Calculations on an O atom (neighbours Ga at 1.95 Å (which has 3 O), Ga at 1.97 Å (5 O), Ga at 2.00 Å (4 O), Ga at 2.10 Å (5 O); 2.22 Å from the defect) at an O vacancy (charge 0; the missing O was bonded to 3 Ga; nearest metals Ga at 1.6 Å, Ga at 1.6 Å, Ga at 1.9 Å, Ga at 3.4 Å and Ga at 3.5 Å) in amorphous Ga2O3 with LAK on r²SCAN geometries (remark: such values missed their lab check; a learned potential made the glass) yield a quadrupole coupling C_Q of ¹⁷O of -3.27 MHz and a field-gradient asymmetry η of 0.38.